RPBE//rev-vdW-DF2 gives the reaction Ru(C6H6)(chd)* → Ru(cyclo[CCHCHCHCHCH])(chd)* + H* on Al-terminated RuAl(100) precovered with 14.9 Al per nm² (1.61 nm² cell, chd: 1,3-cyclohexadiene) (remark: the layer is metastable; the reactant is unbound in this method, so this means little) an intrinsic activation energy of the surface step, from the adsorbed reactant of 1.23 eV.
RPBE//rev-vdW-DF2 predicts that the formation of NO* and N* from N2O* on the Rh(111) slab with Cp preadsorbed at a surface density of 1.9 nm⁻² (A = 1.57 nm²) (remark: the reactant is unbound in this method, so this means little) has an intrinsic activation energy of the surface step, from the adsorbed reactant of 0.29 eV.